Calculated properties

Q: What does GW (G0W0 from r2SCAN) give for orthorhombic KOCN (Ima2, #46)?
A: The calculated band-gap energy is 8.37 eV.

Q: What does HSE give for rhombohedral NaLuS2 (R-3m, #166)?
A: The calculated direct band gap is 4.35 eV, the D_calc is 4.98 g/cm^3 and the E_hull (compound itself excluded from the hull) is -166 meV per atom.

Task: estimate the r2SCAN+rVV10 result for rhombohedral Rb2K2BeP2 (R-3m, #166).
Answer: calculated Kane energy parameter of the lowest vertical band-to-band transition 0.00 eV

Q: What does r²SCAN give for Li3Sb(BO3)2 (P21/c)?
A: The calculated band-gap energy is 2.86 eV.

Q: What does r²SCAN give for MgAl2C2 (P63/mmc)?
A: The Fröhlich electron–LO-phonon coupling constant α for the conduction band is 0.71, the large electron polaron binding energy is 46.2 meV, the Fröhlich αh is 1.02, the large hole polaron binding energy is 66.6 meV, the ⟨ħω_LO⟩ is 64 meV and the high-frequency dielectric constant ε∞ used in the polaron model is 7.52.

Q: What does r2SCAN+rVV10 give for monoclinic BaThTe4 (P2_1, #4)?
A: The D_calc is 7.24 g/cm^3, the E_hull (compound itself excluded from the hull) is -17 meV per atom and the cohesive energy of the solid is 4.58 eV/atom.

Q: What does r²SCAN give for triclinic CaGe2O5 (P-1, #2)?
A: The formation energy is -2.28 eV/atom.

Task: estimate the r²SCAN result for YCoB4 (Pbam).
Answer: formation energy -0.60 eV/atom

Q: What does r2SCAN+U give for rhombohedral CuCrF6 (R-3, #148)?
A: The highest magnetic moment on any atom is 2.18 μB, the saturation magnetization is 0.13 T and the E(lowest non-FM order) − E(FM) is -181 meV per magnetic atom.

Task: estimate the r²SCAN result for trigonal Ti4MoSb (P-3m1, #164).
Answer: magnetic moment per atom 0.00 μB/atom

Task: estimate the HSE result for monoclinic AgSbI4 (P2/c, #13).
Answer: calculated direct band gap 2.24 eV

Task: estimate the HSE result for hexagonal WSi2P4 (P6_3/mmc, #194).
Answer: calculated direct band gap 1.10 eV

Task: estimate the PBEsol, quasi-harmonic to first order result for CsCl-type MgRh (Pm-3m, #221).
Answer: average linear thermal expansion coefficient at 300 K (PBEsol) 12.4 ppm/K, PBEsol mean coefficient of linear thermal expansion (CLTE) between 300 and 1000 K 13.4 ppm/K, GGA-PBEsol mean Grüneisen coefficient at 300 K 1.77 and αV BT (300 K, PBEsol) 4.62 MPa/K

Task: estimate the r²SCAN result for rhombohedral GaSi2As (R3m, #160) (remark: without LO-TO splitting).
Answer: top zone-centre optical mode 491 cm-1

Q: What does PET-MAD, anharmonic (SCPH), on a structure that the potential relaxed and DFT didn't give for tetragonal PbZrF8 (P-4, #81) (temperature: 300)?
A: The lowest static phonon frequency in the supercell at 300 K (SCPH, machine-learned potential) is 60 cm-1, the lowest static phonon frequency among unit-cell-doubling modes at 300 K from SCPH using a machine-learning interatomic potential is 62 cm-1, the lattice anharmonicity σ from SCPH calculations at 300 K with a machine-learned force field is 0.28, the SCPH phonon free energy at 300 K using a machine learning interatomic potential is 21.6 meV per atom and the dynamical stabilization temperature (SCPH, machine-learned potential) is 0.0 K.

Task: estimate the r²SCAN result for orthorhombic LiTi2N3 (Immm, #71) (non-spin-polarized).
Answer: volume per atom 12.1 Å³ per atom

Task: estimate the HSE result for monoclinic Ca2(CN2)F2 (P2/m, #10).
Answer: calculated direct band gap 5.53 eV and D_calc 2.51 g/cm^3

Q: What does GGA-PBEsol give for tetragonal RbInH4 (I4_1/a, #88) (window: 1500 3000)?
A: The ω_max(Γ) without LO-TO splitting is 1665 cm-1.

Task: estimate the r²SCAN result for YCoB2 (Pnma).
Answer: D_calc 6.18 g/cm^3, E_hull (compound itself excluded from the hull) 79 meV per atom, cohesive energy of the solid 5.79 eV/atom and total density of states (TDOS) at EF 0.22 per eV per atom

Task: estimate the r²SCAN result for monoclinic BaSb2O4 (C2/m, #12).
Answer: electron band mass 1.51 m_0

Q: What does r²SCAN give for cubic MgAuBi (F-43m, #216)?
A: The D_calc is 9.74 g/cm^3, the E_hull (compound itself excluded from the hull) is 57 meV per atom, the cohesive energy of the solid is 2.82 eV/atom and the total density of states (TDOS) at EF is 0.19 per eV per atom.

Q: What does r2SCAN+rVV10 give for rhombohedral CuTiS2 (R3m, #160)?
A: The formation energy is -1.13 eV/atom.

Task: estimate the r²SCAN result for KBaTa2O6 (Fm-3m).
Answer: magnetic moment per atom 0.00 μB/atom

Task: estimate the GGA-PBEsol result for orthorhombic ScGeSi (Cmcm, #63).
Answer: volume per atom 17.1 Å³ per atom